First-principles data

crystal	case	method	remark	result
C₂H₆/t-WSi₂(112) (Si-terminated)	-	rev-vdW-DF2	-	adsorbate C–H bond length 1.10 Å; C–C bond distance in the adsorbate 1.53 Å
SiF₃CH₃ adsorbate on Ni-terminated δ-Ni₂Si(100) (lattice axes b < a < c)	-	rev-vdW-DF2	-	adsorbate C–H bond length 1.10 Å; adsorbate C–Si bond length 1.83 Å; r_max(Si–F), adsorbate-internal bonds 1.61 Å
Sc(N(CH3)2)2 adsorbed on Al/Sc-terminated Al3Sc(111)	-	rev-vdW-DF2	-	adsorbate C–H bond length 1.14 Å
C₂H₆ on Al-terminated Al₃Ti(110)	-	rev-vdW-DF2	-	adsorbate C–H bond length 1.10 Å; C–C bond distance in the adsorbate 1.53 Å
SiF₃CH₃ on Si-terminated NiSi₂(111)	-	rev-vdW-DF2	-	adsorbate C–H bond length 1.10 Å; adsorbate C–Si bond length 1.83 Å; adsorbate Si–F bond length 1.59 Å
Al(CH3CH(CH2)CH3)2(Me-amd) adsorbed on Al/Ir-terminated IrAl(110)	Me-amd: N,N'-dimethylacetamidinate	rev-vdW-DF2	-	adsorbate C–H bond length 1.16 Å; adsorbate Al–N bond length 2.22 Å; r_max(C–N), adsorbate-internal bonds 1.49 Å
adsorbed WO(C₂H₅)Cl₃ on W(110)	-	rev-vdW-DF2	some starts fell apart, so it may be short-lived	adsorbate C–H bond length 1.20 Å; C–C bond distance in the adsorbate 1.53 Å; r_max(W–Cl), adsorbate-internal bonds 2.62 Å; adsorbate W–O bond length 2.35 Å
Mo(CH3C(CH2)(CH3)N)((CH3)3CN)(N(CH3)2)2 adsorbed on Si-terminated hexagonal MoSi2(10-11)	-	rev-vdW-DF2	some starts fell apart, so it may be short-lived	adsorbate C–H bond length 1.15 Å; longest intra-adsorbate C-C bond length 1.55 Å; r_max(Mo–N), adsorbate-internal bonds 2.42 Å; r_max(C–N), adsorbate-internal bonds 1.53 Å